Computed values

Within r2SCAN ΔSCF on r2SCAN+rVV10 geometries, a surface O atom (bonded to Hf, and to Hf of the adsorbate; 0.3 Å below the adsorbate-free surface's top heavy atom) beside the adsorbed product of the step O-H* + O-HfCl3* → (O)2HfCl2* + HCl (earlier: HfCl4 binds at O-H and loses Cl as HCl) on a-HfO$_2$ (6.7 OH/nm²) (coverage 0.84 × 10¹⁴ cm⁻²) (remark: its lab check passed, but had no case like this; one small patch, and a learned potential made the glass; the product may have lower forms) is found to have a core-level O 1s binding energy (from the vacuum level of the adsorbate-free surface, calibrated to one measured line) of 534.13 eV, a core-level O 1s binding-energy shift (relative to the substrate's own line) of -0.22 eV, an initial-state part of the O 1s shift (relative to the substrate's own line) of -0.39 eV and a final-state (screening) part of the O 1s shift (relative to the substrate's own line) of 0.17 eV.
Within RPBE ΔSCF on r2SCAN+rVV10 geometries, an O atom (in C11H10Co2O5; bonded to C, and to W of the surface; one of 2 alike) of the adsorbed product of the step CCTBA → CO* + C11H10Co2O5* (CCTBA dissociates at its Co-C bond) on bare W(110) (coverage 0.88 per nm²) (remark: its lab check passed, but had no case like this; the product may have lower forms) is found to have a core-level O 1s binding energy (from the Fermi level, calibrated to one measured line) of 530.82 eV.
A surface O atom (bonded to H and Si, and to Mn of the adsorbate; level with the adsorbate-free surface's top heavy atom) beside the adsorbed product of the step O-H* + Mn(EtCp)2 → O-Mn(EtCp)* + EtCpH on silanol-terminated SiO$_2$ (α-cristobalite, (101) face) with 4.9 single ≡Si–OH sites per nm² (coverage 0.61 × 10¹⁴ cm⁻²) was studied in r2SCAN ΔSCF on r2SCAN+rVV10 geometries (remark: its lab check passed, but had no case like this; the product may have lower forms), where its core-level O 1s binding energy (from the vacuum level of the adsorbate-free surface, calibrated to one measured line) equals 539.11 eV, its core-level O 1s binding-energy shift (relative to the substrate's own line) equals 1.14 eV, its initial-state part of the O 1s shift (relative to the substrate's own line) equals 0.95 eV and its final-state (screening) part of the O 1s shift (relative to the substrate's own line) equals 0.19 eV.
Within PBEsol ΔSCF on r2SCAN+rVV10 geometries, an O atom (in a molecule with no bond to the surface; bonded to C and Si; one of 3 alike) of intact adsorbed (3-aminopropyl)triethoxysilane on β-Si3N4(0001) with 6.0 NH2 and 6.0 NH per nm² (coverage 0.67 per nm²) (remark: its lab check passed, but had no case like this) is found to have a core-level O 1s binding energy (from the vacuum level of the adsorbate-free surface, calibrated to one measured line) of 536.76 eV.
Within PBEsol ΔSCF on r2SCAN+rVV10 geometries, a surface O atom (bonded to H and 2 Zr, and to Zr of the adsorbate; level with the adsorbate-free surface's top heavy atom) beside the adsorbed product of the step O-H* + ZrCp(NMe2)3 → O-Zr(C5H5)(NMe2)2* + HNMe2 on hydroxylated m-ZrO$_2$(001) at a bridging OH coverage of 7.5 nm⁻² (coverage 0.93 × 10¹⁴ cm⁻²) (remark: its lab check passed, but had no case like this; the product may have lower forms) is found to have a core-level O 1s binding energy (from the vacuum level of the adsorbate-free surface, calibrated to one measured line) of 536.95 eV and a core-level O 1s binding-energy shift (relative to the substrate's own line) of 1.82 eV.
Within PBEsol ΔSCF on r2SCAN+rVV10 geometries, an O atom (bonded to H and C, and to 2 Ta of the surface) of intact adsorbed acetic acid on adsorbate-free Ta(110) (coverage 0.81 × 10¹⁴ cm⁻²) (remark: at best metastable, as a reacted form is lower) is found to have a core-level O 1s binding energy (from the Fermi level, calibrated to one measured line) of 534.21 eV.
Within PBEsol ΔSCF on r2SCAN+rVV10 geometries, a surface O atom (bonded to 3 Zn, and to Al of the adsorbate; 0.8 Å below the adsorbate-free surface's top heavy atom) beside the adsorbed product of the step AlMe2* → AlMe* + Me* (earlier: AlMe3 monomer dissociates at its bond to Me) on bare wurtzite ZnO(10$\bar{1}$0) surface (coverage 0.75 × 10¹⁴ cm⁻²) (remark: its lab check passed, but had no case like this; the product may have lower forms) is found to have a core-level O 1s binding energy (from the vacuum level of the adsorbate-free surface, calibrated to one measured line) of 536.20 eV and a core-level O 1s binding-energy shift (relative to the substrate's own line) of 0.58 eV.
A surface O atom (bonded to H and Ta, and to Ta of the adsorbate; level with the adsorbate-free surface's top heavy atom) beside the adsorbed product of the step O-H* + Ta(NMe2)5 → O-Ta(NMe2)4* + HNMe2 on a-Ta$_2$O$_5$ (4.7 OH/nm²) (coverage 0.79 × 10¹⁴ cm⁻²) was studied in PBEsol ΔSCF on r2SCAN+rVV10 geometries (remark: its lab check passed, but had no case like this; one small patch, and a learned potential made the glass; the surface is metastable, as it has a lower form; the product may have lower forms), where its core-level O 1s binding energy (from the vacuum level of the adsorbate-free surface, calibrated to one measured line) equals 536.59 eV and its core-level O 1s binding-energy shift (relative to the substrate's own line) equals 1.25 eV.
Within HSE06 ΔSCF on r2SCAN+rVV10 geometries, an O atom (bonded to H and C; donating an H bond to O) of intact adsorbed acetic acid on hydroxylated h-La$_2$O$_3$(0001) with 10.0 OH nm⁻² (coverage 0.83 × 10¹⁴ cm⁻²) (remark: its lab check passed, but had no case like this; one of several forms of this termination; the surface is metastable, as it has a lower form; at best metastable, as a reacted form is lower; a bond of the surface opens; a little less sure, as it converged slowly) is found to have a core-level O 1s binding energy (from the vacuum level of the adsorbate-free surface, calibrated to one measured line) of 535.64 eV.
A surface O atom (bonded to 3 Ti, and to Hf of the adsorbate; 1.8 Å below the adsorbate-free surface's top heavy atom; one of 2 alike) beside intact adsorbed HfBr4 on hydroxylated anatase TiO2(001), with 4.7 terminal OH per nm² (coverage 0.78 per nm²) was studied in r2SCAN ΔSCF on r2SCAN+rVV10 geometries (remark: its lab check passed, but had no case like this; the real surface's full reconstruction is left out), where its core-level O 1s binding energy (from the vacuum level of the adsorbate-free surface, calibrated to one measured line) equals 535.88 eV, its core-level O 1s binding-energy shift (relative to the substrate's own line) equals 0.22 eV, its initial-state part of the O 1s shift (relative to the substrate's own line) equals 0.05 eV and its final-state (screening) part of the O 1s shift (relative to the substrate's own line) equals 0.17 eV.
A surface O atom (bonded to Ge, and to Si of the adsorbate; 0.1 Å above the adsorbate-free surface's top heavy atom) beside the adsorbed product of the step O-H* + SiH(NMe2)3 → O-SiH(NMe2)2* + HNMe2 on Ge(100)-(2×1) slab with one OH at the same end of every dimer in a row and one H at the opposite end (coverage 0.78 × 10¹⁴ cm⁻²) was studied in r2SCAN ΔSCF on r2SCAN+rVV10 geometries (remark: its lab check passed, but had no case like this; the product may have lower forms), where its core-level O 1s binding energy (from the vacuum level of the adsorbate-free surface, calibrated to one measured line) equals 535.47 eV.